Computed values

Task: estimate the PET-OMAD-S (machine-learned potential) result for orthorhombic RhTa5 (Cmmm, No. 65).
Answer: volume 16.9 Å³ per atom

Q: What does hybrid DFT (HSE06) give for Mg3SnSi2O8 (C2/m) (-2% biaxial strain in the (100) plane)?
A: The volume is 12.0 Å³ per atom.